Simulation summary

When He2CaZrF6 (space group Fm-3m) is calculated with r2SCAN shifted to the HSE06 gap, the refractive index extrapolated to infinite wavelength is 1.38, the electronic part of the relative permittivity (ε_el) is 1.92, the refractive index n (λ = 589 nm) is 1.39, the ν_d is 84, the direct absorption edge (α = 1 μm⁻¹) is 9.39 eV and the theoretical E_onset − E_g is 0.14 eV.
When Ag₆SeCl₁₂ (space group R3̄, no. 148) is calculated with r2SCAN+rVV10, the main component V_zz of the EFG tensor at Ag is 3.86 ×10²¹ V/m², the quadrupole asymmetry parameter for silver is 0.56, the main component V_zz of the EFG tensor at Se is 1.64 ×10²¹ V/m² and the quadrupole asymmetry parameter for selenium is 0.00.
We ran r2SCAN+rVV10 on SrBiSb (space group P2₁/m, no. 11) and found that its L* is 78, its CIELAB a* is 2, its CIELAB yellow-blue coordinate b* is 4 and its C* (CIELAB color) is 4.
We ran r2SCAN on Li₃Mn₂PuS₆ (space group C2/m, no. 12) and found that its cell volume per atom is 18 Å³/atom.
When Ca2Pt3CuAl4 (space group P-4m2) is calculated with r2SCAN, the Cu–Al nearest-neighbor distance is 2.47 angstrom, the Pt–Al nearest-neighbor distance is 2.47 angstrom and the Ca–Al nearest-neighbor distance is 3.26 angstrom.
When LaMnGaO₅ (space group Pbam, no. 55) is calculated with r2SCAN+U, the m*_DOS (electrons) is 4.5 m0, the N_c at 300 K is 2.4e+20 cm⁻³, the energy offset of the next same-spin conduction band is 0.00 eV, the effective mass (holes) is 3.0 m0, the hole DOS mass m_dh is 4.7 m0 and the valence-band effective DOS at 300 K is 2.6e+20 cm⁻³.
When CuSbOSe (space group Aem2, no. 39) is calculated with r2SCAN, the formation energy per atom is -0.6 eV/atom.
We ran r2SCAN on SrMg₂InGa (space group I4mm, no. 107) and found that its σ_abs/V for a small spherical nanoparticle in water at λ = 400–700 nm is 19 μm²/μm³ and its σ_abs/V for a small spherical nanoparticle in water at λ = 700–1350 nm is 6.2 μm²/μm³.